We ran r²SCAN on V_Sn^0 in chalcopyrite BeP2Sn (at the Sn-rich extreme) (remark: ends as P on Sn's site beside a vacancy of P) and found that its change of net moment is 0.0 μB. When a neutral V vacancy in VSiF6 (R-3) (V-rich) is calculated with r²SCAN+U, the change of net moment is -5 μB.